First-principles data

orthorhombic Nb2Ru4CuAl3 in Amm2, biaxially strained by +1.6% in the (010) plane by DFT-PBE => density of states N(E) averaged over approximately EF ± 0.2 eV 0.518 states/eV per atom
Au2Sb in P4/nmm, on the lattice of Cu2Sb by PW91 => density of states N(E) averaged over approximately EF ± 0.2 eV 0.302 states/eV per atom
hexagonal YCd2 in P6/mmm, biaxially strained by +1.5% in the (11-20) plane by DFT-PBE => density of states N(E) averaged over approximately EF ± 0.2 eV 0.742 states/eV per atom, Fermi-surface average of vF 5.198 10⁵ m/s, E(ε) − E(0) 3.422 meV/atom, avg. in-plane stress (+ = tension) 1.599 GPa
hexagonal CoFe in P-6m2, uniaxial [0001] strain of -1% by DFT-PBEsol (remark: doubtful) => density of states N(E) averaged over approximately EF ± 0.2 eV 1.729 states/eV per atom, Fermi-surface average of vF 2.536 10⁵ m/s, E(ε) − E(0) 1.508 meV/atom, stress along the uniaxial loading direction (positive for tension) -5.346 GPa
CrV4N5 in R-3m, at 8 GPa by DFT-PBEsol => density of states N(E) averaged over approximately EF ± 0.2 eV 0.730 states/eV per atom, spin polarisation near the Fermi level -1.36 %, largest local spin magnetic moment μ_spin 1.982 μ_B
cubic CrAu7 in Fm-3m by DFT-r2SCAN => density of states N(E) averaged over approximately EF ± 0.2 eV 0.273 states/eV per atom, spin polarisation near the Fermi level -24.30 %, largest local spin magnetic moment μ_spin 3.883 μ_B
rhombohedral Hf5CN4 in R-3m, uniaxial [0001] strain of +2% by DFT-PBE => density of states N(E) averaged over approximately EF ± 0.2 eV 0.278 states/eV per atom
AlB2-type TiB2 in P6/mmm, at 12 GPa by DFT-PBEsol => density of states N(E) averaged over approximately EF ± 0.2 eV 0.119 states/eV per atom
W4Te3S5, atomically thin sheet by DFT-PBE => density of states N(E) averaged over approximately EF ± 0.2 eV 0.216 states/eV per atom
tetragonal LiFeP in P4/nmm, uniaxial [001] strain of -3% by DFT-r2SCAN => density of states N(E) averaged over approximately EF ± 0.2 eV 0.463 states/eV per atom, E(ε) − E(0) 3.991 meV/atom, stress along the uniaxial loading direction (positive for tension) -3.382 GPa
rhombohedral SrZrBi2 in R-3m by DFT-PBEsol => density of states N(E) averaged over approximately EF ± 0.2 eV 0.269 states/eV per atom, Fermi-surface average of vF 5.683 10⁵ m/s
rhombohedral Cr3MnSi4 in R3 by DFT-PBEsol => density of states N(E) averaged over approximately EF ± 0.2 eV 0.930 states/eV per atom, spin polarisation near the Fermi level 10.05 %, largest local spin magnetic moment μ_spin 0.969 μ_B
Ni6SbS2 in I4mm by DFT (LDA) => density of states N(E) averaged over approximately EF ± 0.2 eV 0.804 states/eV per atom
orthorhombic FeCoPdAu in Pmmm by DFT-PBE => density of states N(E) averaged over approximately EF ± 0.2 eV 0.855 states/eV per atom, Fermi-surface average of vF 3.075 10⁵ m/s, spin polarisation near the Fermi level -68.58 %, largest local spin magnetic moment μ_spin 3.117 μ_B
orthorhombic TiGeSi in Fdd2, ε_biax = +1.6% in the (001) plane, all other strains zero by DFT-PBEsol => density of states N(E) averaged over approximately EF ± 0.2 eV 0.377 states/eV per atom, E(ε) − E(0) 8.541 meV/atom, avg. in-plane stress (+ = tension) 6.184 GPa
RuSi in Fm-3m, at 4.5 GPa by DFT-r2SCAN (remark: doubtful) => density of states N(E) averaged over approximately EF ± 0.2 eV 0.233 states/eV per atom, Fermi-surface average of vF 3.486 10⁵ m/s